DFT results

Crystal, System, Functional, Remark, Shortest Co-Co bond distance [Å], Upper end of the Co–Co bond-length range [Å], Substrate–adsorbate bond distance d(Co–Cl) [Å], Substrate–adsorbate bond distance d(Co–W) [Å]
Co(0001) (clean surface), "surface Co atom (bonded to 9 Co, and to Cl and W of the adsorbate; 0.1 Å above the adsorbate-free surface's top heavy atom; one of 4 alike) beside reacted WCl6 (split into Cl4W (on Co) and 2 × Cl (on Co)), at a coverage of 1.19/nm²", r2SCAN+rVV10, other products may be lower, 2.42, 2.52, 2.49, 2.92